With r2SCAN meta-GGA, we obtain for AuSn in P63/mmc (NiAs-type structure, in shear on (0001) along [1-100], other stresses relaxed) a length of the most stretched Au–Sn bond at 0% shear strain of 2.880 Å, a length of the most stretched Au–Sn bond at 1.4% shear strain of 2.897 Å, a length of the most stretched Au–Sn bond at 3.5% shear strain of 2.925 Å, a length of the most stretched Au–Sn bond at 7% shear strain of 2.983 Å, a length of the most stretched Au–Sn bond at 10.5% shear strain of 3.059 Å and a length of the most stretched Au–Sn bond at 12.2% shear strain of 3.107 Å.